DFT results

## cubic Ba2 Cr1 O6 U1 (Fm-3m)
r²SCAN results
total magnetic moment per atom: 0.40 μ_B/atom

## Mn5FeC2 (Pmn21), at 2 GPa
GGA-PBEsol results
V/N: 8.7 Å3/atom

## MgZr2Pt4Zn (R-3m), R-3m order with 100% unlike pairs
GGA-PBEsol results
calculated band gap: 0.00 eV

## tetragonal Au3 Nb2 (I4/mmm)
PET-MAD-S 1.6 (machine-learned potential) results
G_Hill: 57.07 GPa
Hill-averaged Young's modulus: 152.2 GPa
C11: 243.9 GPa
C12: 116.0 GPa
C13: 109.0 GPa
C33: 220.3 GPa

## hexagonal Pb1 S1 Se1 Zn1 (P6_3mc)
GGA-PBEsol results
V/N: 27.7 Å3/atom

## trigonal Ca2 Ni3 (P-3m1)
SevenNet-l3i5 (machine-learned potential) results
remark: without LO-TO splitting
highest optical phonon frequency at Γ: 262 cm^-1

## rhombohedral Co6 Nb6 Ta1 (R-3m), -1.5% equibiaxial strain in (10-10)
GGA-PBEsol results
calculated band gap: 0.00 eV

## CO2 (R-3c), at 0.5 GPa
r²SCAN+rVV10 results
remark: doubtful
harmonic average of the effective mass of holes over crystal directions: 4.162 mₑ

## orthorhombic Li3 Nb2 Pt1 (Pmm2), with the lattice vectors of Nb2PtPd3
vdW-DF-cx results
DOS within ~0.2 eV of E_F: 0.674 states/eV per atom

## SrMg5Pb2O (Cm)
GGA-PBEsol results
crystallographic density D_x: 5.343 g/cm³
mean nearest-neighbour (NN) spacing: 2.432 Å
a-axis length: 11.61 Å
unit-cell edge length b: 6.497 Å
unit-cell edge length c: 5.278 Å
conventional unit cell angle β: 93.15 deg

## cubic Ag4 Eu1 Sn1 (F-43m)
GGA-PBEsol results
total magnetic moment per atom: 1.15 μ_B/atom

## trigonal Mo1 Nb2 Re1 Se8 (P3m1), with the lattice vectors of Nb2MoReS8
rVV10 results
total magnetic moment per atom: 0.03 μ_B/atom

## tetragonal Co2 Nb2 Ti1 W1 (I4mm), -1.5% equibiaxial strain in (001)
HSE results
DOS within ~0.4 eV of E_F: 0.701 states/eV per atom
strain energy per atom: 9.769 meV/atom
direction-averaged in-plane stress σ_ip (positive for tension): -7.167 GPa

## monoclinic La2 Li1 Nb1 O6 (P2_1/c), uniaxial [001] strain of +1%
r²SCAN results
strain energy per atom: 0.543 meV/atom
uniaxial stress (tension positive): 1.405 GPa

## MgB2O4 (I4/m)
r²SCAN results
remark: doubtful
harmonic average of the effective mass of holes over crystal directions: 4.835 mₑ

## Ge2TiCl7F (Cm)
HSE results
remark: doubtful
average electron effective mass: 1.66 mₑ

## tetragonal F1 Li1 Se1 Sr1 (P4/nmm)
PET-MAD-S 1.6 (machine-learned potential) results
C44: 33.23 GPa
ν (Hill average): 0.257
polycrystalline longitudinal sound velocity: 4.392 km/s
transverse elastic wave velocity in the polycrystal: 2.510 km/s
θ_D from elastic constants: 310.3 K

## tetragonal Hf5 N8 Sc2 Zr1 (I4/mmm), -3% (110) biaxial strain, out-of-plane dimension fixed
MACE-MPA-0 (machine-learned potential) results
strain energy per atom: 47.84 meV/atom
direction-averaged in-plane stress σ_ip (positive for tension): -24.20 GPa

## tetragonal Fe7 Ni3 Pd1 Pt3 (P4mm), with the lattice vectors of Fe7Co3PdNi3
r²SCAN results
remark: doubtful: it relaxed to a cell whose proportions differ from the given one's by over 8%
DOS within ~0.4 eV of E_F: 0.846 states/eV per atom
spin polarisation near the Fermi level: -72.14 %
G_Hill: 59.00 GPa
Hill-averaged Young's modulus: 165.6 GPa
C11: 347.4 GPa
C12: 219.9 GPa

## trigonal Mo1 S7 Sn3 Te1 (P3m1)
TPSS results
remark: doubtful: it includes the strain energy of another functional's geometry
formation enthalpy: -0.31 eV per atom

## 3R-CuCNS
DSH results
calculated band gap: 4.69 eV
measured: optical gap = 3.6 eV (β, p-type, absorption edge at 345 nm, diffuse reflectance)

## wurtzite MgTe
HSE03 results
calculated band gap: 3.11 eV
measured: band gap = 3.49 eV (β, wurtzite, direct)

## Sc4TaNbCo6 (I4/mmm)
SevenNet-0 (machine-learned potential) results
frequency of the lowest Γ-point optical mode (negative values denote imaginary frequencies): -33.15 cm^-1

## rhombohedral N2 Ni3 (R-3c)
r²SCAN results
DOS within ~0.2 eV of E_F: 1.047 states/eV per atom